First-principles data

Calculations on TaNbN2 (Pmm2) with PET-OMAD-S (machine-learned potential) (remark: without LO-TO splitting) yield a top zone-centre optical mode of 569 cm-1.
With PBE, we obtain for YInN$_{2}$ (P4/nmm) an elastic modulus C$_{13}$ of 110.0 GPa, an elastic modulus C$_{33}$ of 280.6 GPa, an elastic modulus C$_{44}$ of 112.5 GPa, a VRH Poisson's ratio of 0.237, a polycrystalline longitudinal sound velocity of 6.433 km/s and a v$_{t}$ (polycrystal) of 3.777 km/s.
Calculations on PdCdP4 (Pc) with PBE (remark: doubtful: it includes the strain energy of another functional's geometry) yield a formation enthalpy of -0.14 eV per atom.
Calculations on ordered Sn$_{0.375}$Si$_{0.625}$ (P-43m) with PBEsol yield an elastic modulus C$_{44}$ of 51.95 GPa.